Computed values

Calculations on a Ga atom (neighbours O at 1.85, 1.86, 1.86 and 1.89 Å; nearest metal Ga at 3.17 Å; 4.64 Å from the defect) at an O vacancy holding one H (charge 0; as H on metal; the missing O was bonded to 3 Ga; nearest metals Ga at 1.8 Å, Ga at 2.1 Å, Ga at 2.3 Å, Zn at 2.8 Å and Ga at 3.1 Å) in amorphous 1:4:1 indium-gallium-zinc oxide with HSE06 on r2SCAN geometries (remark: not checked against measurements; a learned potential made the glass; this method's Ga and In couplings were 30 to 70% too small in two measured radicals; the isotropic part lacks core polarization; this form is never the stable one in HSE06) yield an isotropic ⁶⁹Ga hyperfine coupling of 132 MHz, a principal ⁶⁹Ga hyperfine value (smallest in size) of 128 MHz, a principal ⁶⁹Ga hyperfine value (middle in size) of 129 MHz and a principal ⁶⁹Ga hyperfine value (largest in size) of 139 MHz.